In2AsN (P-4m2) by r²SCAN (remark: doubtful) -> density of electronic states g(E) within roughly 0.4 eV on either side of the Fermi level 0.113 states/eV per atom
Lu2Sc3N5 (Immm), (0 1 0) facet, 6.9 Å thick layer by PET-OMAD-S+D3(BJ) (machine-learned potential) -> γ_surf 1.84 J/m^2